Simulation summary

DFT-PBEsol run on YScSe2O6F2 in Pm, monoclinic, (010) in-plane biaxial strain of +1.6%, no out-of-plane cell relaxation (remark: doubtful) finished: effective mass of electrons = 2.43 m_0